Relaxed structures from a DFT study of interstitial H in amorphous In-Sn oxide (In:Sn = 9:1)

They can include metastable forms and reference structures, such as a clean host or a free molecule. Learned potentials proposed many of the starting structures, and made any amorphous part.

A periodic cell (HIn54O93Sn6, charge +1), relaxed in r2SCAN:
154
Lattice="12.6427 0 0 0 12.6427 0 0 0 12.6427" pbc="T T T"
O 6.112 9.503 0.011
O 3.578 7.654 0.086
O 11.777 10.869 0.132
O 1.746 0.011 0.191
O 12.406 5.116 0.174
In 1.545 7.111 0.206
O 5.412 4.118 0.499
O 9.852 3.944 0.631
Sn 4.055 9.51 0.612
O 10.77 1.366 0.695
In 6.75 11.399 0.807
In 2.041 2.047 1.035
In 8.685 1.988 1.023
In 10.644 9.422 1.022
O 2.059 9.564 1.046
Sn 10.591 5.823 1.115
O 8.71 8.731 1.116
O 8.482 12.48 1.142
O 4.071 1.285 1.347
O 5.923 6.812 1.258
O 11.537 7.607 1.268
O 4.595 11.336 1.363
In 0.786 11.211 1.472
In 7.136 5.017 1.589
O 0.12 2.878 1.815
O 2.769 3.781 2.029
O 8.864 6.004 2.238
O 1.518 6.769 2.198
O 7.239 2.983 2.321
In 4.815 3.132 2.251
In 0.918 4.74 2.561
O 4.249 8.899 2.82
O 10.098 10.402 2.816
O 7.157 10.63 2.84
In 11.528 1.636 2.938
O 0.084 9.588 2.858
O 12.443 12.424 2.923
In 3.754 12.597 2.941
O 9.482 1.468 3.016
O 11.564 5.517 2.977
O 1.968 1.217 3.174
In 5.172 7.024 3.195
In 2.138 8.945 3.184
H 1.193 0.613 3.313
In 8.577 8.917 3.283
In 8.772 12.039 3.311
O 5.652 4.968 3.388
In 12.108 7.611 3.437
O 2.312 11.067 3.594
O 7.105 0.589 4.003
O 4.46 1.936 3.965
O 6.744 8.107 4.033
O 10.104 7.71 4.135
In 5.637 10.065 4.133
Sn 8.031 2.351 4.167
In 9.594 5.767 4.249
In 11.764 10.946 4.298
O 9.425 3.77 4.397
O 1.421 4.376 4.586
O 1.354 7.544 4.63
In 2.687 2.727 4.731
O 4.584 11.831 4.775
O 11.86 2.195 4.953
O 10.043 11.906 5.028
O 4.451 6.823 5.299
O 11.89 9.094 5.388
In 5.615 0.97 5.496
In 5.898 4.949 5.533
In 2.513 5.903 5.491
O 8.548 9.581 5.456
O 6.694 2.966 5.584
O 7.883 5.972 5.728
In 2.551 11.435 5.722
O 3.812 4.235 5.942
O 8.975 1.741 5.952
O 2.25 1.16 6.054
Sn 10.444 3.154 6.07
O 0.409 11.624 6.104
O 10.816 5.236 6.183
In 7.368 8.055 6.163
O 5.71 9.578 6.177
O 2.739 9.334 6.308
In 0.222 1.232 6.547
In 0.882 8.503 6.561
In 10.234 9.161 6.596
In 9.121 12.472 6.831
O 6.938 12.588 6.889
In 4.341 8.154 7.142
O 1.299 6.474 7.205
O 4.784 1.788 7.252
O 11.074 0.573 7.526
In 9.105 5.645 7.538
O 11.948 3.068 7.554
In 5.669 11.109 7.638
O 3.568 11.677 7.628
In 7.363 2.441 7.723
O 6.24 4.57 7.706
In 12.405 5.123 7.689
O 9.133 7.79 7.727
O 9.229 3.574 7.782
O 6.285 7.495 7.827
In 4.343 3.77 7.959
O 12.164 9.281 8.013
O 9.913 10.808 7.968
In 12.165 11.515 8.136
In 3.042 0.994 8.211
O 3.985 6.285 8.359
O 0.933 0.561 8.516
O 8.739 1.046 8.797
O 2.686 2.996 8.796
O 4.603 9.534 8.789
O 11.018 6.175 8.945
In 10.643 1.979 9.124
Sn 6.061 6.066 9.201
O 1.895 8.619 9.247
O 6.868 11.047 9.417
O 6.253 2.039 9.514
O 8.124 5.699 9.503
In 2.277 6.577 9.498
In 2.885 10.556 9.522
O 0.879 4.961 9.553
In 8.953 10.342 9.748
In 9.488 7.385 9.925
Sn 12.624 9.016 9.976
O 0.655 10.909 9.977
O 2.966 12.624 10.191
In 7.362 0.437 10.311
O 5.116 4.648 10.321
O 11.482 0.584 10.55
O 10.678 9.115 10.452
In 5.826 9.435 10.482
O 10.76 3.56 10.594
O 7.968 8.686 10.623
In 0.927 0.407 10.74
In 2.364 3.637 10.729
In 11.92 5.56 10.781
O 5.677 7.304 10.788
O 0.406 7.432 11.125
O 8.808 11.77 11.185
In 8.857 4.406 11.267
In 5.719 2.882 11.383
O 3.958 10.405 11.392
O 2.67 5.609 11.454
O 3.717 2.293 11.615
O 0.95 2.42 11.713
O 10.1 6.252 11.693
O 7.86 2.535 11.765
O 6.045 0.141 11.942
In 3.953 0.085 12.105
O 7.496 5.633 12.233
In 4.727 5.944 12.183
In 10.455 12.357 12.195
In 11.72 3.022 12.522
In 7.39 7.725 12.553

A periodic cell (HIn54O93Sn6, charge +1), relaxed in HSE06:
154
Lattice="12.6427 0 0 0 12.6427 0 0 0 12.6427" pbc="T T T"
O 6.103 9.509 0.023
O 12.39 5.085 0.146
O 3.564 7.66 0.111
O 1.71 0.01 0.188
In 1.565 7.017 0.168
O 11.723 10.862 0.151
O 5.411 4.131 0.496
O 9.858 3.932 0.604
Sn 4.049 9.522 0.615
O 10.742 1.367 0.692
In 6.727 11.406 0.825
In 8.675 2.002 1.028
In 10.617 9.407 1.047
In 1.987 2.009 1.059
Sn 10.585 5.794 1.103
O 8.69 8.73 1.146
O 2.087 9.633 1.093
O 8.439 12.504 1.148
O 11.486 7.589 1.24
O 4.024 1.28 1.341
O 5.92 6.812 1.267
O 4.602 11.338 1.384
In 0.741 11.211 1.452
In 7.122 5.015 1.591
O 0.093 2.848 1.815
O 2.735 3.794 1.887
In 4.75 3.153 2.218
O 8.87 5.95 2.232
O 1.447 6.742 2.154
O 7.258 3 2.331
In 0.918 4.705 2.54
O 4.248 8.897 2.838
O 0.074 9.586 2.848
O 10.081 10.421 2.813
O 11.572 5.483 2.945
O 7.157 10.646 2.864
O 12.441 12.414 2.932
In 3.74 12.597 2.947
O 9.483 1.482 3.022
In 11.521 1.62 2.956
O 1.972 1.221 3.198
In 5.187 7.036 3.207
In 2.141 8.995 3.187
H 1.208 0.615 3.343
In 12.147 7.572 3.348
In 8.59 8.93 3.31
In 8.761 12.059 3.303
O 5.623 4.975 3.394
O 2.323 11.072 3.659
O 4.463 1.963 3.949
O 7.123 0.617 4.015
O 6.747 8.124 4.035
O 10.151 7.695 4.051
In 5.632 10.073 4.133
Sn 8.037 2.37 4.172
In 9.607 5.776 4.233
In 11.735 10.93 4.29
O 9.411 3.789 4.428
O 1.514 4.369 4.53
O 1.369 7.557 4.586
In 2.73 2.714 4.809
O 4.596 11.85 4.763
O 11.841 2.196 4.967
O 10.024 11.905 5.021
O 4.448 6.818 5.302
O 11.864 9.115 5.405
In 5.636 0.964 5.488
In 5.89 4.947 5.534
In 2.527 5.905 5.486
O 8.581 9.524 5.461
O 6.702 2.966 5.606
O 7.886 5.984 5.722
In 2.551 11.419 5.752
O 8.985 1.753 5.969
O 3.818 4.236 5.988
O 2.209 1.166 6.078
Sn 10.443 3.174 6.077
O 0.41 11.624 6.113
O 10.824 5.239 6.188
In 7.358 8.052 6.158
O 5.704 9.593 6.174
O 2.716 9.32 6.353
In 0.191 1.216 6.549
In 0.862 8.482 6.512
In 10.241 9.154 6.637
In 9.137 12.473 6.831
O 6.951 12.571 6.885
O 4.732 1.726 7.218
O 1.276 6.463 7.159
In 4.342 8.174 7.155
In 9.102 5.663 7.532
O 11.083 0.542 7.555
O 11.933 3.066 7.558
In 5.671 11.115 7.642
O 3.562 11.668 7.638
In 7.436 2.452 7.709
O 6.223 4.597 7.7
In 12.393 5.125 7.701
O 9.141 7.785 7.744
O 9.234 3.609 7.765
O 6.29 7.513 7.82
In 4.407 3.677 7.964
O 12.201 9.259 8.015
O 9.911 10.801 7.974
In 12.194 11.485 8.12
In 3.005 0.975 8.216
O 3.991 6.364 8.375
O 0.921 0.559 8.528
O 8.76 1.063 8.8
O 2.737 2.987 8.824
O 4.62 9.558 8.802
O 11.013 6.164 8.948
In 10.666 1.963 9.136
Sn 6.049 6.092 9.188
O 1.908 8.61 9.327
O 6.879 11.047 9.415
O 6.293 2.072 9.469
O 0.889 4.977 9.545
O 8.109 5.711 9.496
In 2.286 6.569 9.487
In 2.89 10.537 9.546
In 8.961 10.341 9.758
In 9.479 7.378 9.932
Sn 12.629 8.999 9.977
O 0.634 10.896 9.972
O 2.95 12.601 10.201
In 7.352 0.435 10.284
O 5.136 4.682 10.322
O 10.682 9.098 10.413
In 5.836 9.449 10.495
O 11.505 0.636 10.601
O 10.752 3.552 10.586
O 7.98 8.699 10.645
In 0.928 0.4 10.742
In 2.4 3.623 10.747
In 11.915 5.551 10.77
O 5.685 7.321 10.786
O 0.382 7.423 11.142
O 8.835 11.807 11.147
In 5.752 2.925 11.35
In 8.857 4.42 11.271
O 2.692 5.602 11.441
O 3.964 10.4 11.403
O 3.793 2.277 11.553
O 0.978 2.424 11.718
O 10.098 6.236 11.68
O 7.844 2.568 11.773
O 6.047 0.101 11.911
In 3.964 0.12 12.091
O 7.507 5.652 12.25
In 4.745 5.97 12.182
In 10.452 12.37 12.192
In 11.716 2.997 12.5
In 7.387 7.736 12.573

A periodic cell (HIn54O93Sn6, charge +1), relaxed in r2SCAN:
154
Lattice="12.6427 0 0 0 12.6427 0 0 0 12.6427" pbc="T T T"
O 3.526 7.659 0.153
O 11.776 10.906 0.187
O 1.734 12.631 0.217
O 12.394 5.083 0.266
O 5.422 4.138 0.443
In 1.427 7.582 0.421
O 9.84 3.952 0.617
Sn 4.07 9.517 0.629
O 10.756 1.378 0.669
In 6.768 11.41 0.765
In 1.978 2.032 1.035
In 8.695 2.032 1.012
In 10.623 9.409 0.951
Sn 10.587 5.83 1.13
O 8.712 8.69 1.082
O 2.059 9.592 1.09
O 8.482 12.521 1.132
O 5.915 6.819 1.242
O 11.59 7.627 1.24
O 4.033 1.321 1.311
O 4.6 11.359 1.341
In 0.776 11.231 1.545
In 7.128 5.029 1.565
O 0.1 2.871 1.822
O 2.742 3.861 1.762
In 4.73 3.193 2.192
O 8.861 6.004 2.24
O 7.259 3.016 2.316
O 1.478 6.838 2.29
In 0.945 4.771 2.469
O 4.245 8.933 2.836
O 10.113 10.389 2.774
O 7.179 10.65 2.802
O 0.147 9.588 2.912
In 3.756 12.641 2.909
O 9.495 1.508 3.012
In 11.536 1.663 2.985
O 11.561 5.529 2.992
O 12.436 12.449 2.979
O 1.98 1.274 3.196
In 5.168 7.044 3.185
O 5.576 4.966 3.348
In 8.59 8.924 3.251
In 8.801 12.055 3.263
H 1.213 0.668 3.353
In 2.184 8.997 3.394
In 12.151 7.61 3.474
O 2.308 11.139 3.567
O 4.47 1.983 3.929
O 7.134 0.596 3.985
O 6.733 8.162 4.003
O 10.11 7.72 4.113
In 5.654 10.114 4.105
Sn 8.04 2.37 4.16
In 9.602 5.783 4.241
In 11.762 10.922 4.318
O 9.414 3.797 4.472
O 1.555 4.362 4.467
O 1.374 7.494 4.71
O 4.582 11.862 4.737
In 2.741 2.712 4.845
O 11.851 2.246 4.999
O 10.056 11.937 4.974
O 4.451 6.811 5.285
In 5.632 0.967 5.444
O 11.93 9.041 5.367
O 8.59 9.589 5.445
In 5.816 4.928 5.5
In 2.526 5.847 5.549
O 6.693 2.958 5.586
O 7.784 6.011 5.586
In 2.521 11.488 5.709
O 8.981 1.726 5.972
O 2.205 1.127 6.073
Sn 10.435 3.179 6.137
O 3.833 4.194 6.078
In 7.354 8.104 6.122
O 2.749 9.353 6.122
O 0.38 11.629 6.105
O 5.718 9.643 6.162
O 10.709 5.269 6.338
In 0.178 1.216 6.565
In 0.927 8.47 6.617
In 10.262 9.065 6.582
In 9.141 12.4 6.788
O 6.962 12.616 6.89
In 4.346 8.203 7.096
O 4.742 1.667 7.203
O 1.287 6.392 7.218
In 8.723 5.542 7.432
O 11.048 0.543 7.536
O 11.916 3.088 7.614
O 6.329 4.695 7.635
In 5.622 11.163 7.647
O 3.509 11.651 7.625
In 7.457 2.267 7.66
O 9.174 7.647 7.669
O 9.185 3.548 7.825
In 12.302 5.2 7.811
O 6.34 7.599 7.842
O 12.098 9.327 7.916
O 9.851 10.748 7.944
In 4.583 3.586 8.096
In 2.982 0.962 8.233
In 12.144 11.493 8.165
O 4.029 6.426 8.332
O 0.883 0.55 8.548
O 8.777 0.977 8.85
O 2.755 2.981 8.76
O 4.551 9.543 8.775
O 1.796 8.527 9.012
O 11.5 6.764 9.149
In 10.665 1.953 9.16
Sn 6.019 6.14 9.171
O 6.252 2.061 9.413
O 6.818 11.068 9.414
O 8.144 5.724 9.503
In 2.3 6.52 9.457
In 2.795 10.478 9.53
O 0.849 4.911 9.596
In 8.916 10.348 9.748
Sn 12.509 8.822 9.829
In 9.514 7.382 9.862
O 0.616 10.77 9.954
O 5.162 4.592 10.155
O 2.91 12.553 10.201
In 7.354 0.444 10.318
O 10.631 9.155 10.481
In 5.79 9.434 10.46
O 11.452 0.509 10.553
O 10.786 3.595 10.562
O 7.929 8.658 10.56
In 2.371 3.58 10.696
In 0.884 0.309 10.779
O 5.641 7.288 10.821
In 12.073 5.687 10.925
In 8.896 4.421 11.241
O 0.551 7.542 11.225
O 8.743 11.721 11.239
In 5.756 2.91 11.337
O 2.764 5.542 11.313
O 3.92 10.339 11.383
O 3.792 2.241 11.495
O 0.948 2.374 11.7
O 7.867 2.53 11.718
O 10.151 6.258 11.678
O 6.033 0.143 11.922
In 3.941 0.103 12.08
O 7.538 5.632 12.224
In 4.634 5.955 12.209
In 10.407 12.342 12.221
In 11.717 3.024 12.503
In 7.373 7.717 12.499
O 6.113 9.512 12.639

A periodic cell (HIn54O93Sn6, charge +1), relaxed in HSE06:
154
Lattice="12.6427 0 0 0 12.6427 0 0 0 12.6427" pbc="T T T"
O 6.111 9.517 0.004
O 3.555 7.672 0.161
O 11.724 10.88 0.194
O 1.7 12.622 0.213
O 12.373 5.053 0.254
O 5.411 4.143 0.444
In 1.481 7.58 0.39
O 9.843 3.943 0.6
Sn 4.08 9.532 0.628
O 10.731 1.376 0.65
In 6.749 11.411 0.793
In 8.694 2.03 1.016
In 10.591 9.397 0.991
In 1.934 1.997 1.06
Sn 10.58 5.803 1.127
O 8.681 8.701 1.112
O 2.066 9.598 1.094
O 8.446 12.53 1.144
O 5.92 6.811 1.247
O 3.992 1.309 1.312
O 11.52 7.609 1.255
O 4.596 11.357 1.36
In 0.729 11.22 1.508
In 7.118 5.017 1.558
O 2.702 3.837 1.718
O 0.075 2.847 1.828
In 4.676 3.205 2.17
O 8.861 5.954 2.231
O 1.44 6.827 2.241
O 7.295 3.029 2.326
In 0.931 4.759 2.444
O 4.24 8.926 2.834
O 10.09 10.4 2.785
O 7.166 10.665 2.832
O 0.127 9.595 2.889
In 3.739 12.635 2.92
O 9.508 1.508 3.019
In 11.54 1.654 3.018
O 11.566 5.51 2.977
O 12.43 12.435 2.972
O 1.97 1.249 3.206
In 5.178 7.048 3.185
O 5.551 4.968 3.344
In 8.584 8.938 3.279
In 2.168 9.014 3.333
In 8.788 12.069 3.266
H 1.213 0.637 3.359
In 12.144 7.6 3.423
O 2.325 11.115 3.622
O 4.457 2.001 3.915
O 7.149 0.623 4.001
O 6.721 8.174 4.003
O 10.116 7.698 4.056
In 5.636 10.114 4.108
Sn 8.059 2.381 4.164
In 9.596 5.779 4.222
In 11.743 10.917 4.312
O 1.602 4.373 4.422
O 9.421 3.805 4.495
O 1.381 7.534 4.656
O 4.595 11.881 4.729
In 2.75 2.718 4.864
O 11.844 2.241 5.026
O 10.035 11.916 4.981
O 4.441 6.817 5.277
In 5.639 0.982 5.438
O 11.889 9.051 5.363
In 5.809 4.922 5.489
In 2.524 5.867 5.515
O 8.596 9.532 5.451
O 6.708 2.962 5.584
O 7.785 6.014 5.585
In 2.532 11.468 5.737
O 9.002 1.729 5.979
O 2.194 1.151 6.083
O 3.822 4.212 6.073
In 7.33 8.091 6.113
O 0.394 11.63 6.102
Sn 10.435 3.192 6.154
O 2.723 9.35 6.238
O 5.702 9.649 6.16
O 10.723 5.265 6.356
In 0.178 1.218 6.58
In 0.894 8.457 6.561
In 10.253 9.069 6.612
In 9.162 12.414 6.802
O 6.967 12.622 6.893
In 4.341 8.214 7.117
O 4.738 1.691 7.187
O 1.268 6.4 7.167
In 8.73 5.555 7.423
O 11.077 0.514 7.564
O 11.899 3.09 7.632
O 6.297 4.719 7.62
In 5.639 11.162 7.647
O 3.539 11.674 7.624
In 7.472 2.26 7.657
O 9.187 7.638 7.684
O 9.158 3.568 7.798
In 12.306 5.208 7.824
O 6.336 7.608 7.835
O 12.133 9.312 7.912
O 9.842 10.742 7.939
In 4.577 3.602 8.07
In 12.193 11.471 8.142
In 2.997 0.971 8.229
O 4.033 6.444 8.334
O 0.911 0.547 8.543
O 8.795 0.99 8.849
O 2.789 2.978 8.797
O 4.562 9.563 8.789
O 1.81 8.5 9.125
In 10.679 1.939 9.171
Sn 6.027 6.148 9.158
O 11.51 6.755 9.159
O 6.287 2.05 9.409
O 6.833 11.059 9.411
O 8.138 5.731 9.491
In 2.323 6.504 9.454
O 0.865 4.936 9.599
In 2.806 10.467 9.553
In 8.924 10.34 9.748
Sn 12.519 8.811 9.829
In 9.517 7.374 9.865
O 0.622 10.765 9.933
O 5.183 4.607 10.144
O 2.918 12.545 10.211
In 7.356 0.432 10.309
O 10.635 9.147 10.425
In 5.8 9.44 10.47
O 11.495 0.551 10.581
O 10.774 3.579 10.561
O 7.943 8.663 10.581
In 2.405 3.58 10.726
In 0.908 0.324 10.762
O 5.651 7.294 10.804
In 12.076 5.695 10.933
O 8.785 11.751 11.198
In 5.783 2.941 11.309
In 8.901 4.426 11.251
O 2.791 5.548 11.311
O 0.472 7.565 11.289
O 3.927 10.327 11.39
O 3.846 2.241 11.473
O 0.973 2.383 11.711
O 7.854 2.555 11.735
O 10.148 6.243 11.669
O 6.037 0.09 11.906
In 3.957 0.138 12.073
O 7.54 5.64 12.228
In 4.663 5.971 12.197
In 10.426 12.351 12.199
In 11.71 3.006 12.488
In 7.377 7.72 12.514

A periodic cell (HIn54O93Sn6, charge +1), relaxed in r2SCAN:
154
Lattice="12.6427 0 0 0 12.6427 0 0 0 12.6427" pbc="T T T"
O 3.716 7.715 0.115
In 1.693 7.402 0.207
O 1.587 12.583 0.202
O 12.331 5.156 0.304
O 11.486 10.645 0.264
O 10.697 1.405 0.431
O 5.406 4.136 0.487
O 9.792 4.031 0.624
Sn 4.117 9.597 0.646
O 8.767 8.774 0.715
In 6.817 11.441 0.759
In 8.764 2.022 1.041
O 2.091 9.558 1.034
In 1.795 1.976 1.169
O 8.552 12.517 1.16
O 3.848 1.299 1.316
Sn 10.54 5.795 1.271
O 5.999 6.846 1.257
In 0.61 11.072 1.377
O 4.625 11.392 1.442
O 11.21 7.652 1.5
O 2.625 3.9 1.642
In 7.119 5.009 1.605
O 12.597 2.965 1.846
H 10.54 10.383 1.966
In 4.561 3.214 2.157
O 1.457 6.887 2.151
O 7.386 3.028 2.333
O 8.791 6.122 2.337
In 0.909 4.851 2.476
O 7.293 10.593 2.728
O 12.138 12.258 2.698
In 8.615 8.691 2.805
O 4.284 8.937 2.82
O 10.096 10.264 2.824
O 0.164 9.572 2.91
In 3.49 0.007 2.96
O 9.671 1.51 3.021
O 11.523 5.6 3.127
O 1.758 1.338 3.245
In 11.801 1.569 3.151
In 5.249 7.083 3.205
In 2.165 8.907 3.222
O 5.544 4.968 3.312
In 8.909 12.039 3.257
In 11.981 7.735 3.507
O 2.253 11.031 3.72
O 4.418 2.007 3.887
O 7.217 0.56 3.965
O 6.856 8.232 3.96
In 5.708 10.203 4.014
Sn 8.148 2.328 4.148
O 9.883 7.829 4.315
O 1.551 4.407 4.434
In 9.576 5.815 4.36
In 11.99 10.977 4.361
O 9.437 3.81 4.545
O 1.405 7.479 4.656
O 4.576 11.901 4.703
In 2.608 2.656 4.762
O 10.211 11.915 4.928
O 11.937 2.283 5.102
O 4.483 6.812 5.263
O 11.927 9.034 5.336
In 5.629 1.006 5.355
O 6.738 2.934 5.545
In 5.803 4.882 5.459
In 2.563 5.837 5.524
O 7.725 6.028 5.579
In 2.563 11.436 5.79
O 9.027 1.642 5.961
O 3.825 4.162 6.049
O 8.505 9.953 5.952
In 7.425 8.197 6.065
O 5.676 9.665 6.073
O 2.244 1.145 6.15
Sn 10.439 3.128 6.198
O 0.417 11.625 6.179
O 10.684 5.242 6.406
O 2.727 9.336 6.388
In 0.915 8.412 6.532
In 0.217 1.21 6.647
In 10.281 9.101 6.575
In 9.144 12.231 6.68
O 6.988 12.635 6.846
In 4.404 8.208 7.068
O 4.815 1.649 7.209
O 1.308 6.365 7.237
In 8.627 5.458 7.403
O 11.03 0.57 7.514
In 7.454 2.108 7.628
O 6.318 4.724 7.633
O 9.23 7.572 7.573
In 5.644 11.172 7.588
O 11.896 3.097 7.709
O 3.548 11.69 7.674
O 9.125 3.478 7.828
O 6.389 7.627 7.794
In 12.286 5.191 7.852
O 12.191 9.275 7.898
In 4.616 3.568 8.061
O 10.022 10.787 8.052
In 3.014 1.007 8.27
O 4.082 6.404 8.278
In 12.107 11.53 8.271
O 0.9 0.587 8.601
O 2.801 3.054 8.83
O 4.562 9.544 8.773
O 8.765 0.917 8.919
Sn 6.028 6.179 9.137
In 10.631 1.907 9.193
O 11.548 6.813 9.179
In 2.358 6.391 9.346
O 6.257 2.137 9.418
O 1.873 8.405 9.399
O 6.775 11.15 9.395
O 8.143 5.724 9.489
In 2.825 10.498 9.55
O 0.822 4.937 9.683
In 9.478 7.407 9.693
In 8.842 10.453 9.693
Sn 12.573 8.787 9.804
O 0.657 10.742 9.942
O 2.906 12.598 10.23
O 5.15 4.707 10.252
In 7.335 0.514 10.391
O 7.94 8.697 10.423
O 10.63 9.181 10.409
O 11.425 0.328 10.471
In 5.787 9.513 10.454
O 10.763 3.671 10.571
In 0.868 0.339 10.795
In 2.375 3.609 10.8
O 5.696 7.342 10.792
In 11.999 5.745 10.97
In 8.867 4.436 11.235
In 5.78 2.961 11.346
O 8.639 11.683 11.296
O 2.682 5.674 11.408
O 3.946 10.431 11.405
O 3.834 2.287 11.483
O 0.09 7.802 11.591
O 0.921 2.392 11.735
O 7.873 2.539 11.734
O 10.105 6.483 11.705
O 6.019 0.209 11.989
In 3.917 0.162 12.107
O 7.495 5.59 12.223
In 4.716 5.952 12.171
In 10.358 12.243 12.243
In 7.33 7.697 12.367
In 11.692 3.082 12.515
In 10.695 8.742 12.503
O 6.135 9.559 12.612

A periodic cell (HIn54O93Sn6, charge +1), relaxed in HSE06:
154
Lattice="12.6427 0 0 0 12.6427 0 0 0 12.6427" pbc="T T T"
O 3.704 7.75 0.06
In 1.694 7.459 0.218
O 1.517 12.579 0.204
O 12.328 5.121 0.299
O 11.447 10.652 0.299
O 10.682 1.402 0.456
O 5.403 4.135 0.483
O 9.818 4.017 0.611
Sn 4.114 9.608 0.646
O 8.768 8.725 0.75
In 6.789 11.443 0.799
In 8.755 2.019 1.046
O 2.087 9.581 1.05
In 1.776 1.931 1.179
O 5.968 6.831 1.237
O 8.517 12.521 1.169
O 3.835 1.251 1.289
Sn 10.546 5.776 1.265
In 0.576 11.081 1.394
O 11.247 7.622 1.457
O 4.658 11.348 1.511
O 2.609 3.85 1.618
In 7.104 5.001 1.594
O 12.598 2.933 1.852
H 10.507 10.427 1.95
In 4.537 3.193 2.116
O 1.492 6.869 2.128
O 7.42 3.04 2.342
O 8.799 6.056 2.316
In 0.912 4.842 2.436
In 8.595 8.746 2.831
O 4.265 8.907 2.817
O 10.074 10.309 2.811
O 7.28 10.602 2.768
O 12.167 12.27 2.762
O 0.153 9.582 2.928
O 9.661 1.503 3.037
In 3.504 12.634 2.965
O 11.537 5.604 3.105
O 1.804 1.312 3.241
In 11.768 1.576 3.163
In 5.242 7.074 3.195
In 2.154 8.915 3.219
O 5.547 4.979 3.309
In 8.878 12.059 3.279
In 11.962 7.739 3.484
O 2.303 11 3.753
O 4.431 2.026 3.863
O 6.833 8.227 3.945
O 7.219 0.594 3.982
In 5.665 10.193 4.007
Sn 8.154 2.347 4.158
O 9.889 7.809 4.235
In 9.557 5.814 4.325
O 1.581 4.407 4.381
In 11.941 10.969 4.383
O 9.444 3.821 4.555
O 1.384 7.498 4.634
In 2.612 2.651 4.73
O 4.593 11.921 4.703
O 10.155 11.874 4.963
O 11.917 2.273 5.116
O 4.46 6.816 5.258
O 11.879 9.027 5.35
In 5.633 1.023 5.355
In 5.804 4.887 5.442
O 6.744 2.948 5.545
In 2.542 5.85 5.485
O 7.73 6.036 5.587
In 2.567 11.415 5.804
O 9.042 1.665 5.967
O 3.811 4.183 6.007
O 8.485 9.874 5.952
In 7.378 8.179 6.051
O 5.638 9.663 6.069
O 2.23 1.184 6.153
Sn 10.435 3.154 6.207
O 0.424 11.623 6.168
O 10.701 5.246 6.418
O 2.691 9.325 6.446
In 0.884 8.398 6.511
In 10.254 9.101 6.612
In 0.218 1.223 6.655
In 9.164 12.291 6.731
O 6.99 0.002 6.857
In 4.38 8.209 7.088
O 4.812 1.685 7.198
O 1.295 6.362 7.206
In 8.648 5.487 7.402
O 11.064 0.548 7.54
In 7.445 2.138 7.638
O 6.271 4.729 7.625
O 9.252 7.561 7.619
In 5.663 11.164 7.583
O 11.876 3.101 7.717
O 3.573 11.705 7.66
O 9.097 3.51 7.796
O 6.368 7.62 7.785
In 12.288 5.198 7.863
O 12.194 9.264 7.904
In 4.55 3.615 7.976
O 10.018 10.788 8.054
In 12.147 11.502 8.229
In 3.022 1.011 8.254
O 4.072 6.411 8.298
O 0.919 0.574 8.589
O 4.562 9.562 8.791
O 8.783 0.941 8.894
O 2.82 3.045 8.851
Sn 6.032 6.179 9.133
In 10.649 1.897 9.202
O 11.567 6.814 9.2
O 6.295 2.095 9.433
In 2.357 6.397 9.364
O 1.873 8.397 9.435
O 6.798 11.121 9.385
O 8.132 5.723 9.482
In 2.83 10.497 9.568
O 0.83 4.951 9.677
In 9.487 7.384 9.724
In 8.857 10.429 9.698
Sn 12.576 8.776 9.806
O 0.661 10.733 9.916
O 2.903 12.599 10.226
O 5.182 4.736 10.272
In 7.354 0.498 10.378
O 10.649 9.166 10.432
O 11.451 0.383 10.512
O 7.969 8.693 10.452
In 5.793 9.519 10.465
O 10.759 3.646 10.575
In 0.878 0.35 10.787
In 2.404 3.602 10.818
O 5.716 7.355 10.782
In 12.025 5.748 10.983
O 8.694 11.715 11.248
In 5.811 2.996 11.308
In 8.886 4.435 11.253
O 2.709 5.65 11.394
O 3.952 10.46 11.422
O 3.885 2.294 11.466
O 0.111 7.795 11.589
O 0.943 2.397 11.734
O 7.871 2.556 11.75
O 10.122 6.456 11.689
O 6.035 0.144 11.969
In 3.952 0.199 12.058
O 7.521 5.597 12.233
In 4.717 5.967 12.157
In 10.373 12.261 12.237
In 7.32 7.693 12.379
In 11.697 3.057 12.509
In 10.678 8.746 12.518
O 6.133 9.563 12.617
